DFT results

Compound & Space group & measured & Functional & Result \\
\hline
TiZr$_2$N & P6$_3$/mmc & - & DFT (LDA) & density of states N(E) averaged over approximately E$_F$ ± 0.2 eV 0.954 states/eV per atom \\
MgCuAs & P4/nmm & a = 3.95, c = 6.22 Å (Cu2Sb type) & DFT-PBEsol & theoretical density 5.386 g/cm³; mean nearest-neighbour distance 2.513 Å; a-axis length 4.021 Å; c lattice constant 6.208 Å; average distance from the Cu site to its 13 nearest neighbors 3.047 Å \\